First-principles data

crystal	system	theory	remark	result
unimolecular gas-phase decomposition of NbO(NH₂)₃ to NbO(NH₂)₂ + NH₂	-	CCSD(T)//ωB97X-D3(BJ)	not checked against measurements; some of this molecule's thresholds have a large triples correction; a structure keeps a stray imaginary mode	bond dissociation energy D_0 4.02 eV
cleavage of the Si–O bond of the borosilicate glass model cluster SiF₃-OB(OH)₃⁻ by aqueous H₃PO₄	3 additional explicit H₂O, etchant at 1 mol L⁻¹, associative reaction path	ωB97M-V/SMD//B3LYP-D4	this method missed its lab check	electronic energy of the third intermediate (an adduct) with respect to the isolated reactants -94.6 kJ mol⁻¹; electronic energy of the fourth transition state relative to the separated reactants (2 H transfers) -68.2 kJ/mol; ΔE_elec of adduct IM4 relative to the isolated reactants -78.4 kJ mol⁻¹; electronic energy of the 5th TS (Si-O bond breaks) minus the sum of the electronic energies of the isolated reactants -71.6 kJ mol⁻¹; electronic energy of the post-reactive complex measured from the reactants at infinite separation -84.0 kJ mol⁻¹
isolated Ti⁰–Cr⁰ atom pair	lowest electronic state found, head-on collision, vs. center-of-mass energy	scalar-relativistic LDA	not checked against measurements	classical turning point at 1 eV 1.363 Å; classical turning point at 3 eV 1.319 Å; classical turning point at 10 eV 1.221 Å; classical turning point at 30 eV 1.076 Å; classical turning point at 100 eV 0.873 Å; classical turning point at 300 eV 0.687 Å
Si(OH)F-Si + HF₂⁻ reaction in water (Si–Si cleavage, (100)-like edge of the H-capped Si10 cage)	3 additional explicit H₂O, etchant at 1 mol L⁻¹, associative reaction path	r²SCAN-D4/SMD//B3LYP-D4	this method missed its lab check	Gibbs free energy barrier at 25 °C (largest rise from the reactants or any preceding minimum) 27.8 kJ mol⁻¹; log₁₀(k_TST/s⁻¹) per bond (25 °C, [etchant] = 1 M) 7.9